Calculated properties

Q: What does GGA-PBEsol give for Pt substituting for Pd (PtPd) in La2Pd2Pb (P4/mbm, #127) (1 in 12)?
A: The density of states within about 0.4 eV of the Fermi level is 0.598 states/eV per atom.

Q: What does rev-vdW-DF2 give for Fe substituting for Nb (FeNb) in NbMoSe2Te2 (P-6m2, #187) (1 in 4)?
A: The density of states within about 0.4 eV of the Fermi level is 0.441 states/eV per atom.

Q: What does GGA-PBEsol give for Ta2Si (Pnma, #62)?
A: The density of states within about 0.4 eV of the Fermi level is 0.360 states/eV per atom.

Q: What does r²SCAN give for a neutral Sr-on-Ca antisite in SrCaGa4 (F-43m) (48-atom cell) (remark: doubtful)?
A: The density of states within about 0.4 eV of the Fermi level is 0.498 states/eV per atom.

Q: What does r²SCAN give for vanadium substituting for Cr in Cr2Mn3Al (P4/mmm, #123) (1 in 8)?
A: The density of states within about 0.4 eV of the Fermi level is 0.593 states/eV per atom.

Q: What does GGA-PBEsol give for CaRh2GeP (I4mm, #107)?
A: The density of states within about 0.4 eV of the Fermi level is 0.491 states/eV per atom.

Task: estimate the HSE06 result for LaScIn (P4/nmm, #129).
Answer: density of states within about 0.4 eV of the Fermi level 0.986 states/eV per atom

Q: What does r²SCAN give for YCo4Ga8 (I4/mmm, #139)?
A: The density of states within about 0.4 eV of the Fermi level is 0.662 states/eV per atom.

Task: estimate the optB88-vdW result for Sn substituting for Fe (SnFe) in Fe2Al3Si (Fd-3m, #227) (1 in 8).
Answer: density of states within about 0.4 eV of the Fermi level 0.499 states/eV per atom

Q: What does r²SCAN give for Rb substituting for Ba (RbBa) (site 1 of 2) in nine-layer rhombohedral BaRuO3 (11.1% Rb)?
A: The density of states within about 0.4 eV of the Fermi level is 0.585 states/eV per atom.

Q: What does GGA-PBEsol give for Ga substituting for Al (5-fold site) in Ba2In5Al3 (C222) (1 in 9)?
A: The density of states within about 0.4 eV of the Fermi level is 0.296 states/eV per atom.

Task: estimate the r²SCAN+rVV10 result for Mn3Rh2Se8 (C2/m, #12) (remark: not the ground state).
Answer: density of states within about 0.4 eV of the Fermi level 0.256 states/eV per atom, spin polarisation near the Fermi level 55.05 % and largest spin moment on one atom 4.460 μB

Task: estimate the HSE06 result for ZrRhCuSi2 (I-4m2, #119).
Answer: density of states within about 0.4 eV of the Fermi level 0.346 states/eV per atom

Q: What does r²SCAN give for As substituting for Sb (AsSb) in AgCuSb (P4/nmm, #129) (1 in 8)?
A: The density of states within about 0.4 eV of the Fermi level is 0.307 states/eV per atom.

Q: What does HSE06 give for Ta6Zn7 (R-3m)?
A: The density of states within about 0.4 eV of the Fermi level is 0.363 states/eV per atom.

Task: estimate the HSE06 result for a neutral vacant Ru site (VRu) (next to 12 Ru) in Ru3Co (P-6m2, #187) (36-atom cell) (remark: doubtful: the cells may be in different spin or electronic states, so their differences needn't come from the stated change).
Answer: density of states within about 0.4 eV of the Fermi level 0.596 states/eV per atom, spin polarisation near the Fermi level -5.83 %, net spin moment of the cell 20.4 μB and largest spin moment on one atom 2.416 μB